{"compound": "Ce4N2Se3", "space_group": "C2/c", "method": "r2SCAN", "states at the Fermi level [per eV per atom]": 0.18}
{"compound": "Ba2CaMg3F12", "space_group": "R-3m", "method": "r2SCAN", "distance to the next valence band [eV]": 0.00}
{"compound": "Zr3TaC4", "space_group": "Cmmm", "method": "r2SCAN", "colour CIELAB (L*)": 69, "colour CIELAB (a*)": -2, "colour CIELAB (b*)": 0.00, "colour CIELAB (C*)": 2}
{"compound": "NiSn6Bi", "space_group": "C2/m", "method": "r2SCAN", "electrons per atom (filled shells, Bi 6s)": 1.8, "band centre from the Fermi level (filled shells, Bi 6s) [eV]": -11.06, "electrons per atom (filled shells, Bi 6p)": 3.2, "band centre from the Fermi level (filled shells, Bi 6p) [eV]": -3.00}
{"compound": "Y2AmF8", "space_group": "C2/m", "method": "HSE06", "theoretical least direct gap [eV]": 2.86, "theoretical band gap with spin-orbit coupling [eV]": 2.13}
{"compound": "BaRh2O4", "space_group": "Pmmn", "method": "r2SCAN", "nearest neighbours (Rh–O) [Å]": 2.04, "nearest neighbours (Ba–O) [Å]": 2.55}
{"compound": "BaVO2(SeO3)F", "space_group": "Pbca", "method": "r2SCAN", "formation energy [eV per atom]": -2.4}
{"compound": "Ti3Ag", "space_group": "P4/nmm", "method": "r2SCAN", "nearest neighbours (Ti–Ti) [Å]": 2.84, "nearest neighbours (Ag–Ag) [Å]": 2.89}
{"compound": "PtAuZn6", "space_group": "C2/m", "method": "r2SCAN", "width of hyperbolic range [eV]": 0.00, "mean interband ε2 from 800 to 2500 nm": 41}
{"compound": "CaCr2(P2O7)2", "space_group": "P1", "method": "r²SCAN+U", "nearest neighbours (P–O) [Å]": 1.47, "nearest neighbours (Cr–O) [Å]": 1.95, "nearest neighbours (Ca–O) [Å]": 2.18}
{"compound": "Zr4FeRh3", "space_group": "P4/mmm", "method": "r2SCAN", "field gradient Vzz (Fe) [×10²¹ V/m²]": 1.55, "field gradient's asymmetry (Fe)": 0.00}
{"compound": "Ce11O20", "space_group": "P-1", "method": "r²SCAN+U", "net magnetic moment [μB per atom]": 0.1}
{"compound": "Y2NbPt3Ge4", "space_group": "P-4m2", "method": "r2SCAN", "electrons per atom (filled shells, Y 4d)": 2.0, "band centre from the Fermi level (filled shells, Y 4d) [eV]": -2.86, "electrons per atom (filled shells, Nb 4d)": 4.3, "band centre from the Fermi level (filled shells, Nb 4d) [eV]": -2.34, "electrons per atom (filled shells, Pt 5d)": 8.9, "band centre from the Fermi level (filled shells, Pt 5d) [eV]": -4.20}
{"compound": "Ta5Nb4W", "space_group": "P4/mmm", "method": "r2SCAN", "interband ε2 (0.5 eV)": 38, "interband ε2 (0.75 eV)": 14, "interband ε2 (1 eV)": 9.2, "interband ε2 (1.25 eV)": 9.0, "interband ε2 (1.5 eV)": 10, "interband ε2 (2 eV)": 12}
{"compound": "Li2CeSe3", "space_group": "C2/m", "method": "HSE06", "theoretical least direct gap [eV]": 1.90, "theoretical band gap with spin-orbit coupling [eV]": 1.74}
{"compound": "LiCd2InSe4", "space_group": "Cm", "method": "HSE06", "theoretical band gap [eV]": 1.7}
{"compound": "Cs2GaVBr6", "space_group": "Fm-3m", "method": "r²SCAN+U+rVV10 shifted to the HSE06 gap", "direct absorption at 589 nm [per μm]": 0.43, "efficiency of an ideal solar cell 0.5 μm thick by direct absorption [%]": 10.2}
{"compound": "Zr3MoRh2", "space_group": "P4/mmm", "method": "r2SCAN", "volume [Å³ per atom]": 18}
{"compound": "SrTe3", "space_group": "P-42_1m", "method": "r²SCAN+rVV10 shifted to the HSE06 gap", "refractive index at long wavelengths": 3.62, "electronic permittivity": 13.1, "refractive index at 589 nm": 5.30, "birefringence at long wavelengths": 0.138, "birefringence at 589 nm": 1.209, "onset of direct absorption at 1 per μm [eV]": 1.53}
{"compound": "C12H12BrNO5", "space_group": "P2_1", "method": "r²SCAN+rVV10", "nearest neighbours (H–O) [Å]": 0.97, "nearest neighbours (C–H) [Å]": 1.08, "nearest neighbours (C–O) [Å]": 1.21, "nearest neighbours (O–N) [Å]": 1.23, "nearest neighbours (C–C) [Å]": 1.35, "nearest neighbours (C–Br) [Å]": 1.90}
{"compound": "Ca2Ni2RhGe2", "space_group": "Pmma", "method": "r2SCAN", "states at the Fermi level [per eV per atom]": 0.49}
{"compound": "SiTeS", "space_group": "P2_1/c", "method": "r²SCAN+rVV10", "hole mass (at 7° from the normal to the bc plane) [m_e]": 1.5, "hole mass (along b) [m_e]": 2.0, "hole mass (at 7° from c) [m_e]": 2.6}
{"compound": "K2Cr2US6", "space_group": "C2/m", "method": "HSE06", "theoretical band gap [eV]": 1.9}
{"compound": "Hf3Ni20B6", "space_group": "Fm-3m", "method": "r2SCAN", "electrons per atom (filled shells, Hf 5d)": 3.1, "band centre from the Fermi level (filled shells, Hf 5d) [eV]": -3.37, "electrons per atom (filled shells, Ni 3d)": 8.8, "band centre from the Fermi level (filled shells, Ni 3d) [eV]": -2.29, "electrons per atom (filled shells, B 2p)": 2.8, "band centre from the Fermi level (filled shells, B 2p) [eV]": -4.71}